| crystal | symmetry | case | theory | result |
|---|---|---|---|---|
| orthorhombic AlBInP₃ | Pmn2₁, no. 31 | - | PET-OMAD-S (machine-learned potential) | bulk modulus 89 GPa |
| tetragonal Pd₂Ta₃ | I4/mmm, no. 139 | -2% (001) biaxial strain | HSE06 hybrid DFT | volume 16.5 Å³/atom |